{"compound": "clean m-ZrO2(-111)", "system": "Si atom (in C3H9Si; bonded to 3 C, and to O of the surface) of reacted SiMe3(OMe) (split into C3H9Si (on O) and CH3O (on Zr)), adsorbate coverage of 0.75 per nm²", "method": "r2SCAN+rVV10", "remark": "other products may be lower", "shortest Si–C bond length [Å]": 1.86, "maximum Si–C bond length [Å]": 1.87, "d(Si–O_surf) [Å]": 1.65, "height h above the top non-H atom of the adsorbate-free slab [Å]": 1.7}